formula & case & theory & remark & mean F-Zr ICOHP for added fluorine bonded to 1 Zr [eV] & average F–Zr ICOBI of added F atoms coordinated to 1 Zr \\
\hline
fluorinated ZrO$_{2}$(001) (monoclinic), 7.5 bridging F nm⁻², after adsorption of 1.9 HF nm⁻² & 1.07 nm² surface cell & r2SCAN+rVV10 & from a provisional projection & -6.04 & 0.75 \\